{"compound": "HfTi2C2N", "space_group": "P3m1", "method": "PBEsol", "lowest optical phonon at the zone centre (negative if imaginary) [cm⁻¹]": 143.7, "resistivity from phonons at 300 K (in the basal plane) [μΩ cm]": 10.87, "resistivity from phonons at 300 K (along c) [μΩ cm]": 16.81, "electron-phonon coupling constant λ": 0.297, "electrons' mean free path at 300 K [nm]": 11.69}
{"compound": "YPd6Sb", "space_group": "P4/mmm", "method": "MACE-MPA-0 (machine-learned potential)", "lowest optical phonon at the zone centre (negative if imaginary) [cm⁻¹]": 64.86}
{"compound": "intermetallic Y4ScAl5", "space_group": "No. 123", "method": "PBEsol", "lowest optical phonon at the zone centre (negative if imaginary) [cm⁻¹]": 74.01}
{"compound": "B19 TiPt", "space_group": "Pmma", "system": "+2.25% shear strain between [100] and [010]", "method": "MEAM (force field)", "lowest optical phonon at the zone centre (negative if imaginary) [cm⁻¹]": 95.98}
{"compound": "gold zinc tin sulfide (Au2ZnSnS4)", "space_group": "No. 121", "system": "using the Ag2ZnSnS4 cell parameters", "method": "r2SCAN", "lowest optical phonon at the zone centre (negative if imaginary) [cm⁻¹]": -56.37}
{"compound": "P1 Sc3 Te2", "space_group": "No. 139", "system": "using the In3PTe2 cell parameters", "method": "HSE06", "lowest optical phonon at the zone centre (negative if imaginary) [cm⁻¹]": 48.24}
{"compound": "Be1 Hg3 Se1 Te3", "space_group": "No. 160", "method": "r2SCAN", "lowest optical phonon at the zone centre (negative if imaginary) [cm⁻¹]": 15.73}
{"compound": "L12 MnNi3", "space_group": "Pm-3m", "system": "-2% uniaxial strain along [001]", "method": "r2SCAN", "lowest optical phonon at the zone centre (negative if imaginary) [cm⁻¹]": 211.2}
{"compound": "CoNi2Pd", "space_group": "R-3m", "method": "PET-OMat-S (machine-learned potential)", "lowest optical phonon at the zone centre (negative if imaginary) [cm⁻¹]": 78.15}
{"compound": "Ag2O", "space_group": "Fm-3m", "method": "PBEsol", "lowest optical phonon at the zone centre (negative if imaginary) [cm⁻¹]": -156.6}
{"compound": "potassium lithium tin sulfide (KLiSnS2)", "space_group": "No. 12", "system": "at 2 GPa", "method": "HSE06", "lowest optical phonon at the zone centre (negative if imaginary) [cm⁻¹]": 30.52}
{"compound": "intermetallic ZrAg5", "space_group": "No. 123", "method": "EAM (force field)", "lowest optical phonon at the zone centre (negative if imaginary) [cm⁻¹]": 59.90}
{"compound": "copper zirconium sulfide (Cu4ZrS4)", "space_group": "No. 121", "system": "(110) plane strained biaxially by -0.8%", "method": "r2SCAN", "lowest optical phonon at the zone centre (negative if imaginary) [cm⁻¹]": 53.03, "mean electronic relative permittivity": 8.172, "long-wavelength refractive index (mean over directions)": 2.859}
{"compound": "Be1 C1 N2", "space_group": "No. 119", "system": "uniaxial strain ε = +1% along [001]", "method": "PET-OMat-S (machine-learned potential)", "lowest optical phonon at the zone centre (negative if imaginary) [cm⁻¹]": 354.3, "mean lattice thermal conductivity at 300 K [W/(m K)]": 54.35, "lattice thermal conductivity across the c axis at 300 K [W/(m K)]": 58.25, "lattice thermal conductivity along the c axis at 300 K [W/(m K)]": 46.56, "mean lattice thermal conductivity at 300 K with a single isotope of each element [W/(m K)]": 54.48}
{"compound": "intermetallic HfTiCu", "space_group": "No. 107", "method": "PBEsol", "lowest optical phonon at the zone centre (negative if imaginary) [cm⁻¹]": 139.4, "resistivity from phonons at 300 K (in the basal plane) [μΩ cm]": 26.48, "resistivity from phonons at 300 K (along c) [μΩ cm]": 35.01, "electron-phonon coupling constant λ": 0.312, "electrons' mean free path at 300 K [nm]": 6.665}
{"compound": "Cl1 Cs1 O6 Ti1", "space_group": "No. 149", "system": "(0001) plane strained biaxially by +2.4%", "method": "r2SCAN", "lowest optical phonon at the zone centre (negative if imaginary) [cm⁻¹]": 60.28, "mean electronic relative permittivity": 3.677, "long-wavelength refractive index (mean over directions)": 1.917}
{"compound": "Ag7Si", "space_group": "Fm-3m", "method": "MACE-MPA-0 (machine-learned potential)", "lowest optical phonon at the zone centre (negative if imaginary) [cm⁻¹]": 23.20}
{"compound": "MgIn2SiO6", "space_group": "R-3", "method": "r2SCAN", "lowest optical phonon at the zone centre (negative if imaginary) [cm⁻¹]": 104.2, "mean electronic relative permittivity": 3.964, "long-wavelength refractive index (mean over directions)": 1.991, "birefringence (extraordinary less ordinary index)": -0.057}
{"compound": "intermetallic ZrNiCuAl", "space_group": "No. 216", "method": "SOGGA11", "lowest optical phonon at the zone centre (negative if imaginary) [cm⁻¹]": 112.9}
{"compound": "intermetallic Ca2Rh3Ni", "space_group": "No. 166", "system": "+2% strain along [1-100], no Poisson relaxation", "method": "PET-OMat-S (machine-learned potential)", "lowest optical phonon at the zone centre (negative if imaginary) [cm⁻¹]": 99.09}
{"compound": "Pb2Zn3Se3Te2", "space_group": "R3m", "system": "on the lattice of Cd2Zn3Se3Te2", "method": "HSE06", "lowest optical phonon at the zone centre (negative if imaginary) [cm⁻¹]": -36.80}
{"compound": "dilithium peroxide", "space_group": "No. 136", "method": "PBEsol", "lowest optical phonon at the zone centre (negative if imaginary) [cm⁻¹]": 97.43}
{"compound": "P2 Sn2 Te5", "space_group": "No. 164", "system": "using the Ge2P2Te5 cell parameters", "method": "r²SCAN+rVV10", "lowest optical phonon at the zone centre (negative if imaginary) [cm⁻¹]": -71.99}
{"compound": "Cu2S", "space_group": "Pn-3m", "method": "PET-MAD-S 1.6 (machine-learned potential)", "lowest optical phonon at the zone centre (negative if imaginary) [cm⁻¹]": -45.75}